DFT results

When monoclinic La2 Si4 Y3 (P2_1/c) is calculated with r²SCAN, the La local moment is 0.09 μ_B.
We ran r²SCAN on Sc4Ni2RuGa (R-3m) and found that its Ni local moment is 0.38 μ_B, its Ru local moment is 0.15 μ_B and its Ga local moment is 0.06 μ_B.
We ran r2SCAN+rVV10 on Na3LaU2Se6 (C2/m) and found that its La local moment is 0.06 μ_B and its U local moment is 2.65 μ_B.
We ran r²SCAN on tetragonal Co1 La1 P1 (I4_1md) and found that its La local moment is -0.14 μ_B and its Co local moment is 1.39 μ_B.
We ran r2SCAN+rVV10 on Ag5MnBr12 (C2/m) and found that its Mn local moment is 3.88 μ_B.
When rhombohedral O12 Tc1 Y6 (R-3) is calculated with r²SCAN, the Tc local moment is 0.57 μ_B.
We ran r²SCAN on tetragonal Ag2 Eu1 In1 S4 (I-42m) and found that its Eu local moment is 6.67 μ_B.
We ran r²SCAN on trigonal K1 Mo1 Np1 O6 (P-31c) and found that its Np local moment is 1.47 μ_B, its Mo local moment is 0.30 μ_B and its O local moment is -0.05 μ_B.